Formula	Symmetry	Theory	Excess enthalpy over a mechanical mixture of P213 RhAsTe and P213 RhAsSe [meV atom⁻¹]
As4Rh4SeTe3	R3	SCAN0	18.64